GGA-PBEsol predicts that the neutral Al vacancy (site 1 of 2) in HgAl₂SeTe₃ in P1 (35-site supercell) has a total spin moment ms of the cell of 0.998 μ_B and a maximum local spin moment of 0.278 μ_B. GGA-PBEsol gives Ag replacing Ni in Ti₂Pt₂NiCuAl₂ in P4̄m2 (1 of 4 replaced) a substitution energy of 0.90 eV.